Compound, Theory, Remark, Result
a-Si₀.₄₂Y₀.₃₆Al₀.₂₂Ox, r2SCAN meta-GGA, a learned potential made the glass, formation energy E_f -3.284 eV per atom
"Co–Fe–B metallic glass (54 at.% Co, 18 at.% Fe and 28 at.% B)", r2SCAN meta-GGA, a learned potential made the glass, mass density ρ_m 7.866 g/cc; average atomic coordination 12.0; mean bond distance 2.377 Å; ΔE_f -0.0224 eV per atom
amorphous In93Zn7 oxide, r2SCAN with HSE06's shift, a learned potential made the glass, n (λ = 633 nm) 2.160
amorphous Zr50Ti39Nb11 oxide, r2SCAN meta-GGA, a learned potential made the glass, static dielectric constant 25.3